cubic Li₂MgSi [P-43m] by r2SCAN, Reuss's bound at 300 K → r2SCAN-calculated K_Reuss at 300 K 42.6 GPa
orthorhombic Ag₃AsS₄ [Pmn2₁] by harmonic phonons in HSE06 (as a correction to r2SCAN's) → HSE06 mean phonon frequency ⟨ω⟩ 173 cm^-1, HSE06 zero-point energy 32.2 meV atom⁻¹, HSE06 frequency of the lowest cell-doubling zone-boundary mode (imaginary modes shown as negative) 24 cm^-1, upper limit of the phonon spectrum calculated with HSE06 420 cm^-1, average Ag force constant calculated with the HSE06 hybrid functional 39.7 N/m
Bi6VO12 [R-3] by DFT-r2SCAN → computed energy gap 0.0 eV
rhombohedral CaGaTi(PO₄)₃ [R3c], temperature: 300 by Boltzmann equation in PBEsol → average lattice thermal conductivity at 300 K from the Boltzmann transport equation (PBEsol) 1.73 W/(m·K), PBEsol Boltzmann-transport lattice thermal conductivity κl along the lowest-κ direction at 300 K 1.60 W/(m·K), ratio of κph in the most conductive direction to that in the least conductive (300 K, Boltzmann equation, PBEsol) 1.12, average fractional linewidth Γ/ω at T = 300 K from the phonon BTE with PBEsol force constants 4.68 %, relative contribution of phonon coherences to the lattice thermal conductivity at 300 K (BTE, PBEsol) 44.81 %
BaCu8Mg2V6O26 [Pm] by r2SCAN+U with independent particles and r2SCAN+U's gap → difference in optical absorption threshold between polarizations 0.30 eV, high-frequency dielectric constant ε∞ in the independent-particle approximation 5.76, abs. coeff. (589 nm) 4.89 per μm, photovoltaic efficiency limit for an absorber thickness of 30 nm 5.63 %
LuCu3S3 [R-3] by DFT-r2SCAN → shear modulus G 41 GPa, Young modulus 105 GPa
trigonal LiPmTe₂ [P3m1] by DFT-HSE06 → calculated density 5.13 g/cm3, ΔE vs. competing phases 9 meV atom⁻¹
rhombohedral La₃Pd₄ [R-3] by anisotropic Eliashberg theory in r2SCAN → Tc (anisotropic Eliashberg, r2SCAN, any SOC correction included) 0.6 K
ZnTe by QSGW with the vertex → QP energy gap at the vertex-corrected QSGW level 2.71 eV, minimum vertical gap Eg,dir at the vertex-corrected QSGW level 2.71 eV; vs observed: band gap = 2.25 eV (cubic, 300 K), band gap = 2.2 eV (cubic, 298 K)
cubic MgHfF₆ [Fm-3m] by DFT-r2SCAN → calculated density 4.18 g/cm3, ΔE vs. competing phases -10 meV atom⁻¹, energy of cohesion 5.66 eV per atom
CaAu10Al2 [Fmmm] by Eliashberg theory (on r2SCAN's linear response, with PBEsol's spin-orbit correction) → Sommerfeld coefficient γ (r2SCAN, SOC-corrected where applicable) 15.53 mJ/(mol K²), Tc (anisotropic Eliashberg, r2SCAN, any SOC correction included) 1.4 K, EPC constant λ 0.67, superconducting transition temperature from isotropic Eliashberg theory 1.3 K, clean-limit London penetration depth (r2SCAN, with any spin-orbit correction) 56 nm, ξ_clean (r²SCAN, incl. spin-orbit coupling correction, if any) 437 nm
rhombohedral Zn₄TeS₃ [R3m] by an optimally tuned hybrid with spin-orbit coupling → computed energy gap 1.4 eV